HfZr3Zn8 (P3m1), neutral Zr vacancy (next to 1 Hf, 12 Zn and 3 Zr), 36-atom cell, from the pure elements / DFT (PBEsol) / formation energy: 1.88 eV
Pb5Sn3S8 (Pmm2), neutral Sn-on-Pb antisite (site 1 of 4), 32-atom cell, from the pure elements / HSE06 hybrid DFT (remark: doubtful: it includes the strain energy of another functional's geometry) / formation energy: 0.38 eV
rhombohedral Pd₃Mg₂Si (R3̄m, rhombohedral), neutral palladium antisite on the silicon site, supercell size: 24 atoms, reference: pure elements / DFT (PBEsol) / formation energy: 1.97 eV
TaNbO5 (P2/m), neutral Nb interstitial, 28-atom cell, from the pure elements / OFR2 (remark: doubtful: it includes the strain energy of another functional's geometry) / formation energy: 0.56 eV
HfTiPtS6 (P3m1), neutral S-on-Pt antisite, 36-atom cell, from the pure elements / r2SCAN+D3(BJ) / formation energy: 2.80 eV
tetragonal AlFe₂Ti (P4/mmm, tetragonal), neutral titanium vacancy, supercell size: 32 atoms, reference: pure elements / r2SCAN+rVV10 (remark: doubtful: it includes the strain energy of another functional's geometry) / formation energy: 2.88 eV
orthorhombic GaCuZrS₃ (Cmcm, orthorhombic), neutral copper antisite on the sulfur site (3-fold site), supercell size: 36 atoms, reference: pure elements / DFT (PBEsol) / formation energy: 3.23 eV
CaAg3Ga2 (P6/mmm), neutral N interstitial, 36-atom cell, from the pure elements / PET-MAD-S 1.6 (machine-learned potential) / formation energy: 0.48 eV
In2Ga3AlSb6 (Pm), neutral Sb interstitial, 24-atom cell, from the pure elements / DFT-LDA (remark: doubtful: it includes the strain energy of another functional's geometry) / formation energy: 2.53 eV
monoclinic ordered Y₂Se₂.₅Te₀.₅ (C2/m, monoclinic), neutral selenium vacancy (site 2 of 3), supercell size: 30 atoms, reference: pure elements / optB88-vdW (remark: doubtful: it includes the strain energy of another functional's geometry) / formation energy: 3.22 eV
MgCo6GaC2 (Fm-3m), neutral Ga vacancy, 40-atom cell, from the pure elements / r2SCAN meta-GGA / formation energy: 2.86 eV
rhombohedral ZnCo₂Y (R3m, rhombohedral), neutral zinc antisite on the cobalt site (site 1 of 2), supercell size: 32 atoms, reference: pure elements / DFT (PBEsol) / formation energy: -0.09 eV